First-principles data

Compound	Space group	Functional	Result
ZrPb<sub>2</sub>O<sub>4</sub>	I4/mmm, #139	PBEsol	lowest zone-center optical phonon frequency (negative if imaginary) -107.3 cm-1; average electronic part of the relative permittivity 7.394; orientationally averaged refractive index in the long-wavelength limit 2.719
AlPt<sub>7</sub>	Fm-3m, #225	HSE06	cell volume per atom 14.9 A^3/atom
SnTaHfTe<sub>6</sub>	P3m1, #156	MVS	DOS near E<sub>F</sub> (about ±0.2 eV) 0.315 states/eV per atom
MnNiSb<sub>2</sub>O<sub>8</sub>	Cmmm, #65	r2SCAN	electron effective mass m* 0.63 m₀